DFT results

r2SCAN+rVV10 run on polar Pca2₁ HfO2 with cation-site fractions of 6.25% Ba and 6.25% W, at zero stress, single quasirandom Hf28Ba2W2O64 supercell without domain walls, tensor axes: 1 long axis, 3 along P (P = 0 in fluorite) (remark: not checked against measurements) finished: elastic constant C11 = 296 GPa, elastic constant C22 = 361 GPa, elastic constant C33 = 345 GPa, elastic constant C23 = 129 GPa, elastic constant C13 = 91 GPa, elastic constant C12 = 123 GPa
LDA run on polar Pca2₁ ZrO2 with cation-site fractions of 3.12% Ge and 3.12% Sn, at zero stress, single quasirandom Zr30GeSnO64 supercell without domain walls, tensor axes: 1 long axis, 3 along P (P = 0 in fluorite) (remark: not checked against measurements) finished: elastic constant C11 = 362 GPa, elastic constant C22 = 383 GPa, elastic constant C33 = 373 GPa, elastic constant C23 = 130 GPa, elastic constant C13 = 114 GPa, elastic constant C12 = 146 GPa
PBEsol run on polar orthorhombic (Pca21) Hf0.5Zr0.5O2 with Al on 6.25% of the cation sites and Ta on 6.25% of the cation sites, (001) film at 0% biaxial strain, one quasi-random Hf14Zr14Al2Ta2O64 cell, single domain, axis 1 the long one and 3 along the polarization as counted from fluorite (remark: not checked against measurements) finished: elastic constant C11 = 332 GPa, elastic constant C22 = 377 GPa, elastic constant C33 = 377 GPa, elastic constant C23 = 128 GPa, elastic constant C13 = 100 GPa, elastic constant C12 = 128 GPa
r2SCAN+rVV10 run on polar orthorhombic (Pca21) Hf0.25Zr0.75O2 with Ga on 12.5% of the cation sites and compensating vacancies on 3.12% of the O sites, stress-free, one quasi-random Zr21Hf7Ga4O62 cell, single domain, axis 1 the long one and 3 along the polarization as counted from fluorite (remark: not checked against measurements; the polar phase is strongly distorted) finished: elastic constant C11 = 304 GPa, elastic constant C22 = 360 GPa, elastic constant C33 = 366 GPa, elastic constant C23 = 125 GPa, elastic constant C13 = 93 GPa, elastic constant C12 = 124 GPa